Computed values

the gas-phase reaction C6H5NH2 + Si(O)(OSiH3)2 → Si(OH)(OSiH3)2(NHC6H5) (second reactant: a molecular model of a silanone, which is an Si=O; surface modeled: silica) was studied in PBE0-D3(BJ)//ωB97X-D3(BJ) (remark: not checked against measurements), where its Δ_rH(298 K) equals -266.0 kJ/mol. Within binary-encounter-Bethe (BEB) theory on Hartree-Fock orbitals with an ωB97M-V threshold, gaseous Se(SiMe3)F (name: fluoro(trimethylsilyl)selenium) (remark: not checked against measurements) is found to have a 70 eV total electron ionisation (EI) cross-section of 16.2 Å², a 100 eV total electron ionisation (EI) cross-section of 15.7 Å², a 200 eV total electron ionisation (EI) cross-section of 12.4 Å², a 500 eV total electron ionisation (EI) cross-section of 7.23 Å² and a 1000 eV total electron ionisation (EI) cross-section of 4.38 Å². an isolated neutral Cr–Sb atom pair (lowest state found, E(AB) − E(A) − E(B)) was studied in scalar-relativistic PBE0 (remark: not checked against measurements), where its interatomic potential energy U(r) at r = 1.3 Å equals 47.86 eV, its interatomic potential energy U(r) at r = 1.4 Å equals 31.55 eV, its interatomic potential energy U(r) at r = 1.5 Å equals 20.71 eV, its interatomic potential energy U(r) at r = 1.6 Å equals 13.40 eV, its interatomic potential energy U(r) at r = 1.8 Å equals 4.828 eV and its interatomic potential energy U(r) at r = 2 Å equals 0.885 eV. The etch step (*O)SiF3 + HF(g) + H2O(g) → *OH + H2O(g) + SiF4(g) (HF breaking the last Si-O back bond, with H2O as the proton's relay; once the site has reacted with 2 HF) on amorphous SiO₂ surface with an OH density of 4.1 nm⁻² (bonded neighbors of one Si in the initial state: F (1.57 Å), F (1.57 Å), F (1.57 Å), O (1.59 Å), lateral cell area 1.45 nm²) was studied in transition-state theory on RPBE//r2SCAN+rVV10 (remark: r2SCAN+rVV10 missed its lab check on barriers; one patch of a glass that a learned potential made; one site of one small amorphous model; the products lie above the transition state; the surface is metastable, as it has a lower form), where its log10 k_ads→TS (s⁻¹) at 25 °C, adsorbed state as reactant equals 1.7, its log10 k_ads→TS (s⁻¹) at 250 °C, adsorbed state as reactant equals 6.5 and its log10 k_ads→TS (s⁻¹) at 600 °C, adsorbed state as reactant equals 9.1. Within optB88-vdW//rev-vdW-DF2, AlH(Me-amd) adsorbed on Ir(111) (Me-amd: N,N'-dimethylacetamidinate) (remark: the same calculation in rev-vdW-DF2 missed its lab check; a bond is so stretched that an adsorbate may be little more than its pieces) is found to have an energy of formation from Al(s), CH₄(g), NH₃(g) and H₂(g) of 0.22 eV. the product complex of the vapor-phase ligand redistribution MoI₄ + AlH₃ → MoHI₃ + AlH₂I (triplet spin state) was studied in ωB97M-V//ωB97X-D3(BJ) (remark: not checked against measurements), where its H − H(separated reactants) at 298 K equals -141.2 kJ/mol. Within HSE06 on r2SCAN geometries, an O atom (neighbours Ga at 1.85 Å (which has 4 O), Ga at 1.86 Å (4 O), Ga at 1.99 Å (4 O); 3.24 Å from the defect) at an O vacancy holding two H (charge +1; as one H on metal and a hydroxyl; the missing O was bonded to 3 Ga; nearest metals Ga at 1.9 Å, Ga at 1.9 Å, Ga at 2.5 Å, Ga at 3.3 Å and Ga at 3.5 Å) in amorphous Ga₂O₃ (a-Ga₂O₃) (remark: a learned potential made the glass; this form is never the stable one in HSE06) is found to have a N_s↑ − N_s↓ in the atom's PAW sphere of 0.017 electrons and an on-site p spin magnetisation within the PAW radius of 0.058 electrons. Within transition-state theory on r2SCAN+rVV10, the reaction Ru(acac)2(CO)2 → Ru(acac)(CO)2* + acac* (Ru(acac)2(CO)2 = bis(acetylacetonato)dicarbonylruthenium) on bare W(110) (1.48 nm² cell, gas at 10 Pa) (remark: this method missed its lab check on sticking probabilities; crowded by its periodic images; the adsorbed molecule has a nearly broken bond; the product can fall back, so it assumes a further step that takes 1 s; the saddle covers only part of the step) is found to have a log10 of the net rate per site in s⁻¹ at 150 °C, ignoring competing reactions of 0.4, a log10 of the net rate per site in s⁻¹ at 250 °C, ignoring competing reactions of 0.2, a log10 of the net rate per site in s⁻¹ at 350 °C, ignoring competing reactions of 0.0 and a log10 of the net rate per site in s⁻¹ at 450 °C, ignoring competing reactions of -0.1. A vacancy of Si in diamond cubic Si (Fd-3m) (net spin 1 μB at charge +1 and 0 μB at charge 0) was studied in DD-r2SCAN (remark: the spin is unsure; may be wrong, to judge by measurements), where its ε(+1/0) − E_v equals 0.24 eV and its E_c − ε(+1/0) equals 0.91 eV. the aqueous cleavage of the Sn-O bond of Sn(OH)3-OSn(OH)2CH3 (a cluster model of a tin-oxo resist) by HF2⁻ (3 extra explicit H2O, [etchant] = 1 M, incoming ligand coordinates to the metal first) was studied in PBE0-D3(BJ)/SMD//B3LYP-D4 (remark: this method missed its lab check; the change with temperature is unreliable; another path, with a much lower barrier, may be taken instead; the metal has fewer neighbors than in many solids, so may react far more easily than its film; the metal may hold too few waters; ωB97M-V's barriers on metals are below measured ones; forms with a further bridge, which can be much lower, were left out), where its log10 k (Eyring, per bond, k in s⁻¹, 80 °C, 1 M etchant) equals 7.5. Within transition-state theory on r2SCAN+rVV10, the reaction [C2F3O2]* + HfCl4 → Cl* + [C2F3O2]HfCl3 at a full inhibitor layer of CF3COOH (bound by CF3COOH + NH2* → C2O2F3* + NH3; 3.4 per nm²), less one molecule per cell, on amorphous Si3N4 with 4.3 NH2 and 4.3 NH per nm² (1.16 nm² cell, gas at 10 Pa) (remark: not checked against measurements; its edge-sharing tetrahedra may be unusually reactive; one patch of a glass that a learned potential made; the slab has a lower form; with estimated vibrations) is found to have a log10 of the attempt frequency for reaction from the adsorbed state in s⁻¹ at 250 °C of 13.1 and a log10 of the rate constant from the adsorbed state in s⁻¹ at 250 °C of -6.6. Within HSE06, a Ga vacancy near the interface of Al2O3 on GaN(0001) (3.4 Å into the GaN from interface 1, the Ga face, (0001), of GaN against Al2O3, at a site bonded to 4 N, Fermi level at the VBM of GaN, against α-Ga) (remark: one site in one model; not converged with the cell's size; a hybrid's energy for a metal is a doubtful reference; not checked against measurements) is found to have a ΔH_f (q = -3) of 12.74 eV. Within BEEF-vdW on rescaled rev-vdW-DF2 geometries, subsurface B interstitial at the Al-terminated RuAl(100) surface (B in its lowest-energy position at depths up to 2.15 Å, 1.4 atoms nm⁻²) (remark: the same calculation in rev-vdW-DF2 missed its lab check on pure metals; metastable, as a structure with a displaced host atom lies lower) is found to have a formation energy of absorbed B from gas-phase BH₃ with 3/2 H₂(g) as by-product (negative means exothermic) of 0.53 eV and a ΔE relative to on-surface B of -0.21 eV. Within transition-state theory on PBE0-D3(BJ), the gas-phase reaction Si(OtBu)4 + H2O → Si(OH)(OtBu)3 + tBuOH (remark: not checked against measurements; the barrier from the reactants' complex may be much higher) is found to have a log10 of the pseudo-first-order rate constant in s⁻¹ at 100 Pa of co-reactant and 200 °C of -11.8, a log10 of the pseudo-first-order rate constant in s⁻¹ at 100 Pa of co-reactant and 300 °C of -9.3 and a log10 of the pseudo-first-order rate constant in s⁻¹ at 100 Pa of co-reactant and 400 °C of -7.6. an isolated pair of neutral Sc and Cu atoms (lowest electronic state found, head-on collision, by centre-of-mass energy) was studied in scalar-relativistic r2SCAN (remark: not checked against measurements), where its r_min at 1 eV equals 1.729 angstrom, its r_min at 3 eV equals 1.605 angstrom, its r_min at 10 eV equals 1.393 angstrom, its r_min at 30 eV equals 1.177 angstrom, its r_min at 100 eV equals 0.928 angstrom and its r_min at 300 eV equals 0.708 angstrom. Ag substituting for N in tetragonal Ti₂N (P4₂/mnm) was studied in r2SCAN, where its μ(Ag) equals 0.0 μB, its trace of the relaxation volume tensor equals 17.1 Å^3 and its nearest Ag–Ti separation equals 2.24 angstrom.